- Ru(0001) (clean surface), reaction Ru(tmm)(CO)3 → C7H5O3Ru* + H* (by C-H scission; Ru(tmm)(CO)3 = tricarbonyl(trimethylenemethane)ruthenium) at a full inhibitor layer of p-toluidine (bound by toluidine → C7H8N* + ½ H2; 1.9 per nm²), in-plane cell area 1.57 nm²: optB88-vdW//r2SCAN+rVV10 (remark: not checked against measurements; no path to this product was searched; the inhibitors move aside, over an unknown barrier) final-state energy with products adsorbed, relative to reactants at infinite separation -1.62 eV
- Cu(111) (clean surface), reaction [C3H2N2]H* + Ru(EtCp)2 → [C3H2N2]Ru(EtCp)* + EtCpH (Ru(EtCp)2 = bis(ethylcyclopentadienyl)ruthenium) at a full inhibitor layer of imidazole (bound by imidazole → C3H3N2* + ½ H2; 6.1 per nm²), less one molecule per cell,, at a gas pressure of 10 Pa, in a 1.48 nm² simulation cell: transition-state theory on optB88-vdW//r2SCAN+rVV10 (remark: not checked against measurements; a higher saddle may lie on the way; a spectator ligand has slipped on or left its metal; an unconfirmed saddle; the separated products may be too high; with estimated vibrations) log10 of net reaction events per site per second at 150 °C, disregarding competing reactions -32.5, log10 of net reaction events per site per second at 250 °C, disregarding competing reactions -26.4, log10 of net reaction events per site per second at 350 °C, disregarding competing reactions -22.2
- bare TiN(100) surface, full inhibitor layer of 1-hexene (bound by BuCHCH2 → C6H11* + ½ H2), 1.78 nm² surface unit cell, packing density 3.4 molecules/nm²: r2SCAN+rVV10 (remark: its electronic state is in doubt; the full layer is unfavourable at 200 °C and 100 Pa; this layer may not form) E_vac − EF 3.40 eV
- W(110) (clean surface), reaction C3H7O* → C3H6 + OH* at a full inhibitor layer of isopropanol (bound by iPrOH → C3H7O* + ½ H2; 4.0 per nm²), in-plane cell area 1.48 nm²: transition-state theory on rev-vdW-DF2//r2SCAN+rVV10 (remark: r2SCAN+rVV10 missed its lab check on layers' densities and losses; with estimated vibrations) forward activation energy from the Arrhenius equation at 250 °C 0.94 eV, base-10 logarithm of the forward rate constant in s⁻¹ at 250 °C 4.4, log10 of the reverse rate constant in s⁻¹ at 250 °C 8.0
- amorphous HfO2 with 6.7 OH per nm², diethylzinc adsorbed, 1.19 nm² cell, gas at 10 Pa: transition-state theory on HSE06-D3(BJ)//r2SCAN+rVV10 (remark: not checked against measurements; one patch of a glass that a learned potential made) log10 of the equilibrium fractional coverage by the intact molecule at 250 °C, ignoring reactions -2.5
- dried a-SiO2 substrate with strained Si exposed at the surface and free OH at 1.4 groups/nm², reaction Ru(tmm)(CO)3 → Ru(tmm)(CO)2* + CO (Ru(tmm)(CO)3 = tricarbonyl(trimethylenemethane)ruthenium) at a full inhibitor layer of (dimethylamino)trimethylsilane (bound by SiMe3(NMe2) → SiC3H9* + C2H6N*; 0.7 per nm²), at a gas pressure of 10 Pa, in a 1.45 nm² simulation cell: transition-state theory on rev-vdW-DF2//r2SCAN+rVV10 (remark: not checked against measurements; one patch of a glass that a learned potential made; the slab has a lower form; with estimated vibrations) log10 k_fwd (k_fwd in s⁻¹, adsorbed reactant) at 250 °C -2.0